Calculated properties

rev-vdW-DF2 gives the reaction Al(C2H5)Cl2* → Al(C2H5)Cl* + Cl* on Al/Rh-terminated RhAl(110) (remark: this method puts whole depositions too far uphill) a Δ_rE for separately adsorbed species of -0.04 eV.
optB88-vdW//r2SCAN+rVV10 predicts that the reaction SiH2I2 → SiH2I* + I* at a full inhibitor layer of (dimethylamino)trimethylsilane (bound by SiMe3(NMe2) → SiC5H14N* + ½ H2; 2.0 per nm²), less one molecule per cell, on pristine W(110) (slab cell with a surface area of 1.48 nm²) (remark: not checked against measurements; other bonds change too) has a reaction energy from the separated reactants to the adsorbed products of -5.07 eV.
optB88-vdW//rev-vdW-DF2 gives hydrogen atom transfer from adsorbed 1,3-cyclohexadiene to the Ir(211) surface to leave the adsorbed CH2CHCHCHCHCH ring (chd: 1,3-cyclohexadiene) (remark: not checked against measurements) a Δ_rE for separately adsorbed species of -0.42 eV.
RPBE//rev-vdW-DF2 gives splitting of CHCHCHC* into co-products CHCHC* and CH* on the (0001) face of ruthenium (remark: not checked against measurements) a Δ_rE for separately adsorbed species of 0.00 eV.
r2SCAN+rVV10 predicts that the reaction Si-H + NH3 → Si-NH2 + H2 of one molecule with one Si-H bond in hydrogenated amorphous SiCN with 39 atomic percent hydrogen (simulated as Si36N22C28H54) (single representative site, d(Si–H) = 1.49 Å, attacked Si coordination: 2 H + 2 C, leaving H coordination: 1 Si) (remark: this method missed its lab check on reaction energies; the glass is a bond-switching model; includes a lasting rearrangement of the glass) has an overall reaction energy from the separated molecule and glass to the reacted glass and gaseous by-product (negative if exothermic) of -0.41 eV.
r2SCAN+rVV10//rev-vdW-DF2 predicts that Si3H8* dissociation to SiH3SiHSiH3* + H* over Si-precovered, Si-terminated tetragonal MoSi2(112) (16.9 adatoms/nm²) (lateral cell area: 1.24 nm²) (remark: not checked against measurements; the surface itself rearranges; the layer rearranges into a lower form than its reference; the layer has a lower arrangement that the search missed) has a Δ_rE for separately adsorbed species of -1.60 eV.
HSE06-D3(BJ)//r2SCAN+rVV10 gives the reaction [C6H6N]* + HfI4 → I* + [C6H6N]HfI3 at a full inhibitor layer of aniline (bound by aniline + OH* → C6H6N* + H2O; 4.2 per nm²), less one molecule per cell, on amorphous HfO2 with 6.7 OH per nm² (1.19 nm² cell) (remark: not checked against measurements; one patch of a glass that a learned potential made) a net reaction energy with reactants and products at infinite separation of 0.04 eV.
optB88-vdW//rev-vdW-DF2 gives the reaction Rh(acac)(CO)2* → Rh(CH3C(O)CHC(CH2)O)(CO)2* + H* on Si-terminated MnP-type RhSi(011) (axes b < a < c) (acac: acetylacetonate) (remark: this method puts whole depositions too far uphill) a Δ_rE for separately adsorbed species of -0.18 eV.
optB88-vdW//rev-vdW-DF2 gives the reaction MoOCl4* → MoCl4* + O* on Mo(321) (remark: this method puts whole depositions too far uphill) a Δ_rE for separately adsorbed species of -0.64 eV.
rev-vdW-DF2 predicts that cyclo[CH(SiCl3)CHCHCHCH]* → cyclo[CH(SiCl2)CHCHCHCH]* + Cl* on the Si-terminated (10-12) surface of NbSi2 (remark: not checked against measurements) has a Δ_rE for separately adsorbed species of -0.95 eV.
ωB97M-V//r2SCAN+rVV10 predicts that the reaction O-H* + Ru(EtCp)(dmpd) → O-Ru(EtCp)* + Hdmpd (Ru(EtCp)(dmpd) = (2,4-dimethylpentadienyl)(ethylcyclopentadienyl)ruthenium) at a full inhibitor layer of (dimethylamino)trimethylsilane (bound by SiMe3(NMe2) + H* → SiC3H9* + C2H7N; 2.8 per nm²), less one molecule per cell, on amorphous SiO2 with 4.1 OH per nm² (1.45 nm² cell) (remark: not checked against measurements; one patch of a glass that a learned potential made; the slab has a lower form) has a reaction energy from the separated reactants to the adsorbed products of -0.15 eV and a net reaction energy with reactants and products at infinite separation of 1.16 eV.
rev-vdW-DF2 predicts that the reaction Al(C2H5)2* + TaI5* → Al(C2H5)2I* + TaI4* on the Al-terminated Al3Ta(110) surface (remark: this method puts whole depositions too far uphill) has a Δ_rE for separately adsorbed species of -1.66 eV.
RPBE//r2SCAN+rVV10 predicts that the etch step (*Si)2SiF2 + F2(g) → (*Si)SiF3 + *SiF (F2 breaking the Si-Si back bond; once the site has reacted with 1 HF) on Si(100)-(2×1) passivated with one H per dimer atom (two per dimer) (A = 1.18 nm² per surface cell) (remark: not checked against measurements) has a ΔE_rxn (separated reactants → product) of -6.77 eV.
ωB97M-V//r2SCAN+rVV10 gives the reaction Ge-H* + SiH2Cl2 → Ge-SiH2Cl* + HCl on H-covered Si0.5Ge0.5(100)-(2×1) in which both atoms of every dimer carry one H each (slab cell with a surface area of 1.22 nm²) (remark: not checked against measurements; one random arrangement of the alloy) a reaction energy from the separated reactants to the adsorbed products of 0.28 eV, a net reaction energy with reactants and products at infinite separation of 0.50 eV and a desorption energy of the gaseous by-product of 0.23 eV.
HSE06-D3(BJ)//r2SCAN+rVV10 gives the reaction Cl* + H* → HCl(g) (recombinative desorption) at the two atoms of one dimer (Ge-Cl and Ge-H) on otherwise clean Ge(001)-2×1 at ε∥ = +1.5% (lateral cell area of 2.64 nm²) (remark: not checked against measurements) a net reaction energy to the desorbed, separated products of 1.91 eV, an energy of reaction to the adsorbed products (desorption not included) of 1.59 eV and a desorption energy of the gaseous product of 0.32 eV.
rev-vdW-DF2//r2SCAN+rVV10 predicts that the reaction HfCp(NMe2)3 → C11H22HfN3* + H* (by C-H scission; HfCp(NMe2)3 = (cyclopentadienyl)tris(dimethylamido)hafnium) at a full inhibitor layer of hexafluoroacetylacetone (enol) (bound by Hhfac → C5HO2F6* + ½ H2; 2.7 per nm²) on bare Cu(111) (1.48 nm² cell) (remark: not checked against measurements; a product has no bond to the surface, and might desorb; the inhibitors move aside, over an unknown barrier) has a reaction energy from the separated reactants to the adsorbed products of -0.28 eV.
r2SCAN+rVV10 gives the reaction H(g) + H* → H2(g) (abstraction by a radical) at a surface Si atom on hydrogen-covered 4H-SiC(11-20) (lateral cell area of 1.07 nm²) (remark: not checked against measurements) a net reaction energy including product desorption, from separated reactants to separated products of -0.76 eV, an E_rxn with the gaseous product still adsorbed, relative to the separated reactants of -0.82 eV and a desorption energy of the gaseous product of 0.05 eV.
RPBE//rev-vdW-DF2 predicts that the BO(a) → B(a) + O(a) dissociation step on the Rh(111) facet (remark: not checked against measurements) has a Δ_rE for separately adsorbed species of 1.36 eV.
r2SCAN+rVV10//rev-vdW-DF2 predicts that the reaction Ti(N(CH3)2)(NH3)* → Ti(HN(CH3)2)(NH2)* on N/Ti-terminated TiN(100) (remark: this method puts whole depositions too far uphill) has a Δ_rE for separately adsorbed species of -0.09 eV.
rev-vdW-DF2 gives the reaction CH3CH(CH3)NCHC* → CH3C(CH3)NCHC* + H* on Si-terminated NiSi2(111) (remark: not checked against measurements) a Δ_rE for separately adsorbed species of 0.86 eV.
RPBE//rev-vdW-DF2 gives the reaction cyclo[CCH2CHCHCHCHCHCH]* → CH2CCHCHCHCHCHCH* on Al-terminated θ-CuAl2(001) (remark: not checked against measurements) a Δ_rE for separately adsorbed species of -0.64 eV.
ωB97M-V//r2SCAN+rVV10 gives the reaction Mo(CO)6 → Mo(CO)5* + CO at a full inhibitor layer of acetylacetone (enol) (bound by Hacac + OH* → C5H7O2* + H2O; 3.6 per nm²) on amorphous Al2O3 surface bearing 7.2 OH groups per nm² (slab cell with a surface area of 1.11 nm²) (remark: not checked against measurements; a surface atom is drawn up, over an unknown barrier; one patch of a glass that a learned potential made; the slab has a lower form) a reaction energy from the separated reactants to the adsorbed products of 1.07 eV and a net reaction energy with reactants and products at infinite separation of 1.08 eV.
optB88-vdW//rev-vdW-DF2 predicts that the reaction MoOCl4* + SiH3* → MoOCl3* + SiH3Cl* on the Si-terminated Mo3Si(110) surface (remark: this method puts whole depositions too far uphill) has a Δ_rE for separately adsorbed species of -0.52 eV.
optB88-vdW//rev-vdW-DF2 predicts that *Mo(NH)I3 + *H → *Mo(NH)I2 + *HI over Mo/N-terminated β-phase Mo2N(001) (remark: this method puts whole depositions too far uphill; the program warned about an electronic state) has a Δ_rE for separately adsorbed species of 1.66 eV.
r2SCAN+rVV10 predicts that the reaction Ti-O + H2O → Ti-OH + H-O of one molecule with one Ti-O bond in TiSi2O6 (amorphous) (single typical site, bond length 1.79 Å, target Ti coordination: 4 O, leaving O coordination: 1 Si and 1 Ti, angle to the bond at O: 165°) (remark: this method missed its lab check on reaction energies; a learned potential made the glass; other bonds change too; the search is unsure in glasses with a metal; the attacked bond doesn't fully break; counted from a lower form of the glass) has a product-state energy with the free molecule plus empty glass as the zero of energy (negative = more stable) of -0.01 eV.
RPBE//rev-vdW-DF2 gives the reaction Ru(EtCp)2* → Ru(EtCp)* + (EtCp)* on Al-terminated RuAl(100) (remark: this method puts whole depositions too far uphill) a Δ_rE for separately adsorbed species of -1.42 eV.
RPBE//rev-vdW-DF2 predicts that the decomposition of surface-bound CHNH to surface-bound CH and NH on silicon-terminated CoSi2(111) (remark: not checked against measurements) has a Δ_rE for separately adsorbed species of 0.97 eV.
rev-vdW-DF2//r2SCAN+rVV10 gives the reaction O-H* + MoO2Cl2 → O-MoO2Cl* + HCl on amorphous MoO3 with 4.1 OH per nm² (a model of molybdenum's native oxide) (1.46 nm² cell) (remark: not checked against measurements; one patch of a glass that a learned potential made) a net reaction energy with reactants and products at infinite separation of 0.11 eV.
RPBE//rev-vdW-DF2 gives CHOH* dissociation to COH* + H* on the NiAl(110) surface exposing both Al and Ni (remark: not checked against measurements) a Δ_rE for separately adsorbed species of -0.10 eV.
HSE06-D3(BJ)//r2SCAN+rVV10 gives the reaction N (adatom) + Ge (top layer) → N (top layer) + Ge (adatom) (an adatom's exchange into the top layer) on 2×1-reconstructed clean Ge(001) (lateral cell area of 2.56 nm²) (remark: not checked against measurements; its electronic state is in doubt) a reaction energy ΔE of 0.09 eV and a ΔE to the best-site product found of -0.13 eV.
r2SCAN+rVV10 predicts that the reaction [C5H7O2]* + RuCpEt(CO)2 → [C5H7O2]Ru(C5H5)Et(CO)* + CO (RuCpEt(CO)2 = dicarbonyl(cyclopentadienyl)(ethyl)ruthenium) at a full inhibitor layer of acetylacetone (enol) (bound by Hacac + NH2* → C5H7O2* + NH3; 3.4 per nm²), less one molecule per cell, on amorphous Si3N4 film surface with NH2 and NH site densities of 4.3 and 4.3 nm⁻², respectively (slab cell with a surface area of 1.16 nm²) (remark: not checked against measurements; its edge-sharing tetrahedra may be unusually reactive; one patch of a glass that a learned potential made; the separated products may be too high; the slab has a lower form) has a net reaction energy with reactants and products at infinite separation of 1.10 eV.
r2SCAN+rVV10 gives the reaction HfCl4 → HfCl3* + Cl* (with further changes of bonds) on bare (010) surface plane of NiSi (Pnma indexing, shortest cell edge along b) (slab cell with a surface area of 1.13 nm²) (remark: not checked against measurements; other bonds change too; the product is barely a minimum; the slab has a lower form) a reaction energy from the separated reactants to the adsorbed products of -1.74 eV.